{"formula": "monoclinic CdZn2O3 (010) surface", "sg": "Cc", "case": "5.0 Å thick film", "xc": "DFT-HSE06", "calculated band gap [eV]": 2.39}
{"formula": "monoclinic CdSnZn2Te4 (100) surface", "sg": "C2/m", "case": "6.8 Å thick film", "xc": "DFT-PBEsol", "surface formation energy [J m-2]": 0.35}
{"formula": "tetragonal Nb2MoSi2", "sg": "P4/mbm", "case": "Ta-on-Mo substitution, substituted fraction x = 1/6", "xc": "vdW-DF", "remark": "doubtful: it includes the strain energy of another functional's geometry", "substitution energy [eV]": -0.44}
{"formula": "hexagonal UCoAl (10-10) surface", "sg": "P-62m", "case": "5.6 Å thick film", "xc": "DFT-PBEsol", "electron spin polarization in an energy window around EF [%]": 59.31}